Simulation summary

Within r2SCAN, Y2Pt2In3 (C2/m) is found to have a R(450 nm) of 48 %, a R(550 nm) of 54 %, a R(633 nm) of 56 % and a R(650 nm) of 57 %.

SrRhIrB2 (I-4m2) was studied in r2SCAN, where its R(450 nm) equals 36 %, its R(550 nm) equals 36 %, its R(633 nm) equals 37 % and its R(650 nm) equals 37 %.

Within r2SCAN, Y2Cu3AuGa4 (P-4m2) is found to have a R(450 nm) of 47 %, a R(550 nm) of 51 %, a R(633 nm) of 66 % and a R(650 nm) of 68 %.

Within r2SCAN, Y2Zn3In (Fmmm) is found to have a R(450 nm) of 35 %, a R(550 nm) of 45 %, a R(633 nm) of 56 % and a R(650 nm) of 57 %.

Within r2SCAN, YZr2Ti2 (P4/mbm) is found to have a R(450 nm) of 58 %, a R(550 nm) of 59 %, a R(633 nm) of 59 % and a R(650 nm) of 59 %.

Zr3Ti2Zn3 (Immm) was studied in r2SCAN, where its R(450 nm) equals 54 %, its R(550 nm) equals 52 %, its R(633 nm) equals 53 % and its R(650 nm) equals 53 %.

LaIn8 (I4/mmm) was studied in r2SCAN, where its R(450 nm) equals 81 %, its R(550 nm) equals 83 %, its R(633 nm) equals 82 % and its R(650 nm) equals 83 %.

Within r2SCAN+U, Sr2CuOsO6 (I4/m) is found to have a R(450 nm) of 24 %, a R(550 nm) of 24 %, a R(633 nm) of 21 % and a R(650 nm) of 20 %.